Calculated properties

PBEsol, with HSE06's band energies predicts that ordered BaSn₂Te₂.₅S₀.₅ [P3̄m1] (carriers: both) has a momentum relaxation time τm for holes of 28 fs, a p-type Seebeck coefficient magnitude predicted by that model for 10¹⁸ carriers/cm³ of 310 μV K⁻¹, an acoustic-phonon share of the inverse hole mobility 1/μh (nearest 5%) of 0.00 %, a HSE06 valence-band density-of-states mass of 0.23 m_0 and an ambipolar mobility of 250 cm² V⁻¹ s⁻¹.
PBEsol, with HSE06's band energies predicts that Rb2Sn2S3 [I213] has a momentum relaxation time τm for holes of 19 fs, a mobility of holes along the most favourable axis, computed using full matrix elements of 68 cm² V⁻¹ s⁻¹, a p-type Seebeck coefficient magnitude predicted by that model for 10¹⁸ carriers/cm³ of 350 μV K⁻¹, a HSE06 valence-band density-of-states mass of 0.45 m_0, an electron weighted mobility μw (mobility × DOS mass^(3/2)) of 32 cm² V⁻¹ s⁻¹ and a p-type weighted mobility μp(md*/m0)^(3/2) of 21 cm² V⁻¹ s⁻¹.